DFT results

Q: What does r2SCAN give for BaSr2Lu2O5Te (space group I4mm)?
A: The formation energy from the elements is -3.2 eV/atom.

Task: estimate the SOGGA result for In2AlAs3 (space group C2) (remark: doubtful: it includes the strain energy of another functional's geometry).
Answer: formation energy from the elements -0.2 eV/atom

Q: What does OFR2 give for Zr2Si2TeSe (space group P4mm) (remark: doubtful: it includes the strain energy of another functional's geometry)?
A: The formation energy from the elements is -1.0 eV/atom.

Q: What does LDA give for Zn2TiO4 (space group P4322) (remark: doubtful: it includes the strain energy of another functional's geometry)?
A: The formation energy from the elements is -2.4 eV/atom.
Experiment gives it a formation enthalpy of -1649.8 kJ/mol (tetragonal, 298 K).

Q: What does r2SCAN give for Y8C2Bi3Sb (space group Amm2)?
A: The formation energy from the elements is -0.9 eV/atom.

Task: estimate the MACE-MPA-0 (machine-learned potential) result for Sc6RuP2 (space group P-62m).
Answer: formation energy from the elements -0.9 eV/atom

Task: estimate the PBEsol result for TaPt2 (space group Pnma).
Answer: formation energy from the elements -0.7 eV/atom

Q: What does r2SCAN give for ordered Cd0.2Hg0.4Zn0.4Te (space group I-4m2)?
A: The formation energy from the elements is -0.4 eV/atom.